First-principles data

DD-PBE0 run on C11H15CuCl2N2O2 (P1), at 1 GPa finished: calculated band gap = 2.40 eV
LDA run on orthorhombic Pd4Ag5 (Immm, orthorhombic), +3% biaxial strain parallel to (100) finished: density of states within about 0.2 eV of the Fermi level = 0.503 states/eV per atom
HSE06 run on orthorhombic Na3NbSe2Te2 (Fmm2, orthorhombic) finished: calculated band gap = 1.44 eV
PBEsol run on orthorhombic ordered Sn0.2Ge0.4Si0.4 (Imm2, orthorhombic) finished: calculated band gap = 0.00 eV